{"formula": "4H-silicon carbide", "sg": "P6₃mc", "case": "Ge_{C}, polytype: 4H, site: C (hexagonal), charge: +1, unpaired electrons: 1", "xc": "r2SCAN meta-GGA", "remark": "rough, as its electronic state depends on the k-points", "distance from Ge to Si (the nearest Si) [Å]": 2.18, "stretching force constant between Ge and Si (the nearest Si) [eV/Å²]": 15.4, "distance from Ge to Si (the 2nd nearest Si) [Å]": 2.19, "stretching force constant between Ge and Si (the 2nd nearest Si) [eV/Å²]": 16.7, "distance from Ge to Si (the 3rd nearest Si) [Å]": 2.19, "stretching force constant between Ge and Si (the 3rd nearest Si) [eV/Å²]": 13.5}